Simulation summary

Q: What does GGA-PBEsol give for Cd$_{2}$HgS$_{2}$Se (space group P3m1, No. 156)?
A: The formation energy per atom is -0.48 eV atom⁻¹.

Task: estimate the GGA-PBE result for MnFeCo2 (space group P2/m).
Answer: formation energy per atom 0.06 eV atom⁻¹

Q: What does PET-OMat-S (machine-learned potential) give for V2ZrTiN4 (space group Pmm2)?
A: The formation energy per atom is -1.36 eV atom⁻¹.

Q: What does MACE-MPA-0 (machine-learned potential) give for InVP2Br2 (space group P-6m2) (remark: doubtful: it includes the strain energy of another functional's geometry)?
A: The formation energy per atom is -0.32 eV atom⁻¹.